Task: estimate the PET-OMat-S (machine-learned potential) result for D022 VPt<sub>3</sub> ([110] axis strained uniaxially by -3%).
Answer: E<sub>strained</sub> − E<sub>unstrained</sub> 14.40 meV/atom and σ (uniaxial, tension positive) -11.15 GPa